First-principles data

Hf3NbSe8 in P-6m2
functional: rev-vdW-DF2
density of states within about 0.4 eV of the Fermi level: 0.469 states/eV per atom

C3Ge5Si7Ta in R3m
functional: r2SCAN+SOC
density of states within about 0.4 eV of the Fermi level: 0.170 states/eV per atom